DFT results

HISS predicts that a (010) slab of CdZn4S2Te3 (space group Cm, monoclinic) (4.2 Å film) has an electron affinity of 2.81 eV. HISS predicts that a (010) slab of Cd3ZnS3Se (space group Cm, monoclinic) (6.1 Å film) has an electron affinity of 3.51 eV. HSE06 hybrid DFT gives a (110) slab of D4 AgSbTe2 (12.0 Å film) an electron affinity of 3.88 eV. r2SCAN meta-GGA predicts that a (10-10) slab of CsCaI3 (cesium calcium iodide) (space group R-3c, rhombohedral) (10.0 Å film) has an electron affinity of 1.89 eV.